Simulation summary

beta-Si3N4 [P63/m], Ag on Si's site, net spin 4 μB at charge +1 and 3 μB at charge 0
functional: DD-r²SCAN + one-dimensional multiphonon theory with HSE06 coupling
remark: the spin is unsure; from an extrapolated curve; such values missed their lab check badly, and real capture can be far faster
direct multiphonon capture cross-section at 300 K (hole capture at charge 0): 1.9e-15 cm²

GaN, Ga-site W (W_Ga), total magnetic moment 0 μB for q = +3 and 1 μB for q = +2
functional: r²SCAN + one-dimensional multiphonon theory with HSE06 coupling
remark: from an extrapolated curve; other routes probably dominate; depends on where the coupling is taken; such values missed their lab check badly, and real capture can be far faster
direct multiphonon capture cross-section at 300 K (electron capture at charge +3): 2.3e-17 cm²

Si, C-vacancy complex (V_Si–C_Si), total magnetic moment 1 μB for q = +1 and 0 μB for q = 0
functional: HSE06 + one-dimensional multiphonon theory
remark: the spin is unsure; may be a broken-symmetry spin state; the carrier changes its orbital on the way; from an extrapolated curve; other routes probably dominate; such values missed their lab check badly, and real capture can be far faster
direct multiphonon capture cross-section at 300 K (electron capture at charge +1): 2.2e-24 cm²
direct multiphonon capture cross-section at 450 K (electron capture at charge +1): 5.3e-22 cm²
direct multiphonon capture coefficient at 300 K (electron capture at charge +1): 4.6e-17 cm³/s

4H-SiC, W interstitial defect (W_i), total magnetic moment 1 μB for q = +3 and 0 μB for q = +2
functional: r²SCAN + one-dimensional multiphonon theory with HSE06 coupling
remark: the repulsion is overstated; depends on where the coupling is taken; such values missed their lab check badly, and real capture can be far faster
direct multiphonon capture cross-section at 300 K (hole capture at charge +2): 2.3e-20 cm²

monoclinic HfO2 [P21/c], Hf-site Ba (Ba_Hf), total magnetic moment 1 μB for q = +1 and 0 μB for q = 0
functional: DD-r²SCAN + one-dimensional multiphonon theory with HSE06 coupling
remark: the host also self-traps holes; from an extrapolated curve; near or past the s-wave limit, so it only shows fast capture; such values missed their lab check badly, and real capture can be far faster
direct multiphonon capture cross-section at 300 K (hole capture at charge 0): 6.8e-14 cm²

HfZrO4 [Pc], Hf-site W (W_Hf), total magnetic moment 2 μB for q = 0 and 3 μB for q = -1
functional: DD-r²SCAN + one-dimensional multiphonon theory with HSE06 coupling
remark: from an extrapolated curve; such values missed their lab check badly, and real capture can be far faster
direct multiphonon capture cross-section at 300 K (electron capture at charge 0): 1e-15 cm²

alpha-quartz SiO2 [P3221], Si-site Zn (Zn_Si), total magnetic moment 1 μB for q = -1 and 0 μB for q = -2
functional: HSE06 + one-dimensional multiphonon theory
remark: from an extrapolated curve; other routes probably dominate; such values missed their lab check badly, and real capture can be far faster
direct multiphonon capture cross-section at 300 K (hole capture at charge -2): 1.7e-23 cm²
direct multiphonon capture cross-section at 150 K (hole capture at charge -2): 7.8e-24 cm²
direct multiphonon capture cross-section at 450 K (hole capture at charge -2): 7.1e-23 cm²
direct multiphonon capture coefficient at 300 K (hole capture at charge -2): 9.8e-17 cm³/s
activation energy of the capture cross-section near 300 K (hole capture at charge -2): 0.06 eV

AlN, N-on-Al antisite defect (N_Al), total magnetic moment 0 μB for q = +2 and 1 μB for q = +1
functional: HSE06 + one-dimensional multiphonon theory
remark: a lower electronic state was found; the carrier changes its orbital on the way; such values missed their lab check badly, and real capture can be far faster
direct multiphonon capture cross-section at 300 K (hole capture at charge +1): 3.5e-18 cm²
direct multiphonon capture cross-section at 150 K (hole capture at charge +1): 4.2e-19 cm²
direct multiphonon capture cross-section at 450 K (hole capture at charge +1): 9.3e-18 cm²
direct multiphonon capture coefficient at 300 K (hole capture at charge +1): 3.2e-11 cm³/s
activation energy of the capture cross-section near 300 K (hole capture at charge +1): 0.07 eV

InGaZnO4 [P2/m], H–W complex (H_i–W_In), ordered-cation cell, In site, coordination number 6 (O), d_avg = 2.19 Å, M = 1 μB (q = +3), M = 2 μB (q = +2)
functional: r²SCAN + one-dimensional multiphonon theory with HSE06 coupling
remark: the pair isn't bound at some charges; the repulsion is overstated; such values missed their lab check badly, and real capture can be far faster
direct multiphonon capture cross-section at 300 K (hole capture at charge +2): 2.4e-24 cm²

zinc-blende SiGe, vacancy–B complex (V_Si–B_Ge), atomically ordered alloy, net magnetization 2 μB/cell (q = -1), 1 μB/cell (q = -2)
functional: DD-r²SCAN + one-dimensional multiphonon theory with HSE06 coupling
remark: the spin is unsure; the pair isn't bound at some charges; the carrier changes its orbital on the way; from an extrapolated curve; such values missed their lab check badly, and real capture can be far faster
direct multiphonon capture cross-section at 300 K (electron capture at charge -1): 1.3e-16 cm²

monoclinic ZrO2 [P21/c], Rh on Zr's site, net spin 3 μB at charge +2 and 2 μB at charge +1
functional: r²SCAN + one-dimensional multiphonon theory with HSE06 coupling
remark: the same atoms are lower as another defect; the host also self-traps holes; other routes probably dominate; such values missed their lab check badly, and real capture can be far faster
direct multiphonon capture cross-section at 300 K (hole capture at charge +1): 7.4e-22 cm²

alpha-Al2O3 [R-3c], Al-site Rh (Rh_Al), total magnetic moment 1 μB for q = +1 and 0 μB for q = 0
functional: HSE06 + one-dimensional multiphonon theory
remark: depends on where the coupling is taken; such values missed their lab check badly, and real capture can be far faster
direct multiphonon capture cross-section at 300 K (hole capture at charge 0): 3.2e-17 cm²
direct multiphonon capture cross-section at 150 K (hole capture at charge 0): 4.2e-17 cm²
direct multiphonon capture cross-section at 450 K (hole capture at charge 0): 3.1e-17 cm²
direct multiphonon capture coefficient at 300 K (hole capture at charge 0): 2.6e-10 cm³/s
activation energy of the capture cross-section near 300 K (hole capture at charge 0): -0.01 eV

diamond (C), vacancy (V_C), total magnetic moment 0 μB for q = +2 and 1 μB for q = +1
functional: DD-r²SCAN + one-dimensional multiphonon theory with HSE06 coupling
remark: such values missed their lab check badly, and real capture can be far faster
direct multiphonon capture cross-section at 300 K (hole capture at charge +1): 3.1e-19 cm²

diamond-cubic Ge [Fd-3m], interstitial vanadium (V, which isn't a vacancy), net spin 3 μB at charge +2 and 4 μB at charge +1
functional: r²SCAN + one-dimensional multiphonon theory with HSE06 coupling
remark: other routes probably dominate; such values missed their lab check badly, and real capture can be far faster
direct multiphonon capture cross-section at 300 K (hole capture at charge +1): 2.1e-22 cm²

β-Ga2O3, Ga-site Li (Li_Ga), gallium site having 4 oxygen neighbours, mean distance 1.84 Å, excess of spin-up over spin-down worth 1 μB at charge -1 and 0 μB at charge -2, charge -2 relaxed to a metastable form
functional: DD-r²SCAN + one-dimensional multiphonon theory with HSE06 coupling
remark: depends on where the coupling is taken; such values missed their lab check badly, and real capture can be far faster
direct multiphonon capture cross-section at 300 K (electron capture at charge -1): 6.5e-24 cm²

bixbyite In2O3 [Ia-3], In-site Li (Li_In), In site with O coordination number 6 and average bond distance 2.19 Å, supercell moment 1 μB for charge +1, 0 μB for charge 0
functional: HISS + one-dimensional multiphonon theory with HSE06 coupling
remark: the same atoms are lower as another defect; the carrier changes its orbital on the way; the host also self-traps holes; from an extrapolated curve; near or past the s-wave limit, so it only shows fast capture; depends on where the coupling is taken; such values missed their lab check badly, and real capture can be far faster
direct multiphonon capture cross-section at 300 K (hole capture at charge 0): 1.3e-14 cm²